According to r²SCAN, a Zn atom (bonded to 4 O; 2.48 Å from the defect) at interstitial H (charge -1; as H on metal; nearest metals Zn at 1.7 Å, Ga at 1.7 Å, Zn at 2.5 Å, Zn at 2.9 Å and Zn at 3.1 Å) in amorphous indium gallium zinc oxide with an atomic ratio of In:Ga:Zn = 1:3:6 (remark: such values missed their lab check; a learned potential made the glass; usually not the lowest form at this charge) has a nuclear quadrupole coupling constant C_Q of ⁶⁷Zn of 19.5 MHz and a quadrupolar asymmetry of 0.80.
At the LAK on r2SCAN geometries level, a Zn atom (bonded to 4 O at 1.94 to 2.05 Å) in amorphous In-Zn oxide (In:Zn = 1:3) (defect-free, quenched sample 7) (remark: such values missed their lab check; a learned potential made the glass; the sign means little, as η is near 1) shows a nuclear quadrupole coupling constant C_Q of ⁶⁷Zn of -15.9 MHz.
At the r²SCAN level, a Zn atom (bonded to 4 O; 3.77 Å from the defect) at interstitial H (charge +1; as a hydroxyl; nearest metals Zn at 2.3 Å, Zn at 2.4 Å, In at 2.5 Å, Zn at 2.5 Å and Zn at 2.6 Å) in amorphous In-Zn-O with In:Zn = 1:2 (remark: such values missed their lab check; a learned potential made the glass) shows a nuclear quadrupole coupling constant C_Q of ⁶⁷Zn of 31.7 MHz and a quadrupolar asymmetry of 0.41.
At the LAK on r2SCAN geometries level, a Zn atom (bonded to 5 O; to 4 O without the defect; 2.58 Å from the defect) at interstitial H (charge -1; as a hydroxyl; nearest metals Ga at 2.5 Å, Zn at 2.6 Å, Zn at 2.8 Å, Zn at 2.8 Å and Ga at 3.1 Å) in amorphous Ga-Zn-O with Ga:Zn = 1:1 (remark: such values missed their lab check; a learned potential made the glass; metals trap two of the electrons; includes a lasting rearrangement of the glass) shows a nuclear quadrupole coupling constant C_Q of ⁶⁷Zn of 28.4 MHz.
At the LAK on r2SCAN geometries level, a Zn atom (bonded to 4 O at 1.87 to 2.14 Å) in amorphous Ga-Zn-O with Ga:Zn = 1:5 (pristine structure from quench run 6) (remark: such values missed their lab check; a learned potential made the glass) shows a nuclear quadrupole coupling constant C_Q of ⁶⁷Zn of 34.9 MHz.
According to LAK on r2SCAN geometries, a Zn atom (bonded to 4 O; 3.61 Å from the defect) at an O vacancy holding one H (charge +1; as H on metal; the missing O was bonded to 1 Ga and 3 Zn; nearest metals Ga at 1.9 Å, Zn at 2.0 Å, Zn at 2.5 Å, Zn at 2.6 Å and Zn at 3.5 Å) in amorphous Ga-Zn-O with Ga:Zn = 1:2 (remark: such values missed their lab check; a learned potential made the glass) has a nuclear quadrupole coupling constant C_Q of ⁶⁷Zn of -20.9 MHz.